Calculated properties

We ran BEEF-vdW on Hf2Ir6Sc3Ti (space group Cmmm) and found that its V/N is 17 A^3/atom.
We ran r2SCAN on Co12MoTaTi2 (space group Fmm2) (under an applied pressure of 2.5 GPa) (remark: doubtful) and found that its density of electronic states g(E) within roughly 0.4 eV on either side of the Fermi level is 0.963 states/eV per atom, its degree of spin polarisation around E_F is -50.21 % and its largest local spin magnetic moment μ_spin is 1.362 μB.